- AcSe4Tl2Y [No. 10], Y_Tl[0] (site 1 of 2), 32-site supercell: r2SCAN (remark: doubtful) total spin moment per cell 0.432 μB, highest spin moment of any atom 0.053 μB
- β-mercury sulfide, Ti_Hg, site fraction 1/27: PBEsol (remark: doubtful: the moment doesn't fit the electron count, so bands are partly filled on this k-mesh) total spin moment per cell 0.656 μB, highest spin moment of any atom 0.393 μB
- Al2Cl8Ti [No. 15], Ta_Ti, site fraction 1/4: r²SCAN+D3(BJ) total spin moment per cell 9 μB, highest spin moment of any atom 1.869 μB
- CoLa [No. 194], Ir_Co, site fraction 1/16: PBEsol (remark: doubtful) total spin moment per cell 7.886 μB
- O6TaTiV [No. 102], O_i[0], 36-site supercell: SCAN+rVV10 total spin moment per cell 6 μB, highest spin moment of any atom 1.410 μB
- Na2SnF6 (sodium hexafluorostannate) [No. 162], V_F[0], 27-site supercell: MN15-L total spin moment per cell 1 μB, highest spin moment of any atom 0.523 μB
- Ge3Ti5 [No. 193], Fe_Ti (8-fold site), site fraction 1/20: HSE06 (remark: doubtful) total spin moment per cell 3.388 μB
- RbSc5Te8 [C2/m], neutral Te vacancy (site 1 of 4), 28-atom cell: SCAN (remark: doubtful: the moment doesn't fit the electron count, so bands are partly filled on this k-mesh) total spin moment per cell 1.314 μB, highest spin moment of any atom 0.199 μB
- wurtz-stannite Cu2MgS4Si, Cr_Cu, site fraction 1/8: r2SCAN total spin moment per cell 5 μB, highest spin moment of any atom 3.875 μB
- rhombohedral double perovskite Ba2BiO6Ta, Zn_Bi, site fraction 1/4: DD-RSH-CAM (remark: doubtful) total spin moment per cell 0.250 μB, highest spin moment of any atom 0.022 μB
- orthorhombic copper zinc silicon sulfide, Sb_Si, site fraction 1/4: WC total spin moment per cell 0.988 μB, highest spin moment of any atom 0.173 μB
- BaOSr2 [No. 227], K_Sr, site fraction 1/16: r²SCAN+rVV10 (remark: doubtful: the moment doesn't fit the electron count, so bands are partly filled on this k-mesh) total spin moment per cell 4.075 μB, highest spin moment of any atom 0.167 μB